Computed values

When nitrogen-site phosphorus (site 1 of 3) in hexagonal Ta2Nb4CN5 (space group #187) (sublattice concentration 1/20) is calculated with hybrid DFT (HSE06), the mean density of states in a window of roughly ±0.4 eV centred on E_F is 0.225 states/eV per atom.

We ran HSE12s on a neutral boron vacancy in tetragonal CaPt2B2C (space group #139) (30-site supercell) and found that its mean density of states in a window of roughly ±0.4 eV centred on E_F is 0.143 states/eV per atom.

We ran WC on tetragonal Sr4Ir4Ga2SiGe (space group #107) and found that its mean density of states in a window of roughly ±0.4 eV centred on E_F is 0.486 states/eV per atom.

We ran HISS on rhombohedral PdW15 (space group #166) (far configuration) and found that its mean density of states in a window of roughly ±0.4 eV centred on E_F is 0.367 states/eV per atom.

When hexagonal ScRuSi is calculated with DFT (r2SCAN), the mean density of states in a window of roughly ±0.4 eV centred on E_F is 0.262 states/eV per atom.

We ran r²SCAN+SOC on indium-site cadmium in trigonal SrPtIn (space group #157) (sublattice concentration 1/9) and found that its mean density of states in a window of roughly ±0.4 eV centred on E_F is 0.476 states/eV per atom.

We ran optPBE-vdW on cubic Mg2Pt6B (space group #225) and found that its mean density of states in a window of roughly ±0.4 eV centred on E_F is 0.491 states/eV per atom.

When aluminum-site gallium in tetragonal TaAl (space group #141) (sublattice concentration 1/18) is calculated with DFT (PBEsol), the mean density of states in a window of roughly ±0.4 eV centred on E_F is 0.585 states/eV per atom.

We ran DFT (r2SCAN) on silver-site zinc (13-fold site) in hexagonal Ag2Sn (space group #189) (sublattice concentration 1/18) and found that its mean density of states in a window of roughly ±0.4 eV centred on E_F is 0.301 states/eV per atom.

We ran r²SCAN+D3(BJ) on niobium-site bismuth (site 1 of 2) in monoclinic Nb2WMoS8 (space group #6) (sublattice concentration 1/4) and found that its mean density of states in a window of roughly ±0.4 eV centred on E_F is 0.346 states/eV per atom.

We ran r²SCAN+D3(BJ) on a neutral S-on-Se antisite (site 5 of 5) in TaSn2SSe5 (space group P3m1) (36-atom cell) and found that its mean density of states in a window of roughly ±0.4 eV centred on E_F is 0.238 states/eV per atom.

When Y substituting for Ta in θ-TaN (space group P-6m2) (1 in 18) is calculated with HISS, the mean density of states in a window of roughly ±0.4 eV centred on E_F is 0.202 states/eV per atom.

We ran hybrid DFT (HSE06) on SrCu2O3 (space group Cmmm) and found that its mean density of states in a window of roughly ±0.4 eV centred on E_F is 0.244 states/eV per atom.

When calcium-site lanthanum (next to 3 Ag, 6 P and 3 Zn) in trigonal Ca3Ag2Zn2P4 (space group #164) (sublattice concentration 1/9) is calculated with BEEF-vdW, the mean density of states in a window of roughly ±0.4 eV centred on E_F is 0.167 states/eV per atom.

We ran hybrid DFT (HSE06) on tetragonal Pd6CuBi (space group #123) and found that its mean density of states in a window of roughly ±0.4 eV centred on E_F is 0.590 states/eV per atom.

When A15 Nb3Ir is calculated with optB86b-vdW, the mean density of states in a window of roughly ±0.4 eV centred on E_F is 0.779 states/eV per atom.